DFT-HSE06 gives a nearest-neighbor Sc_Hf–V_O pair in baddeleyite-type HfO2 an association energy (positive means attraction) for Sc_Hf^{0} + V_O^{2+} ⇌ (Sc_Hf–V_O)^{2+} of 0.59 eV, an association energy (positive means attraction) for Sc_Hf^{-} + V_O^{2+} ⇌ (Sc_Hf–V_O)^{+} of 0.91 eV, an association energy (positive means attraction) for Sc_Hf^{-} + V_O^{+} ⇌ (Sc_Hf–V_O)^{0} of 0.50 eV, an association energy (positive means attraction) for Sc_Hf^{-} + V_O^{0} ⇌ (Sc_Hf–V_O)^{-} of 0.00 eV and an association energy (positive means attraction) for Sc_Hf^{-} + V_O^{-} ⇌ (Sc_Hf–V_O)^{2-} of -0.25 eV.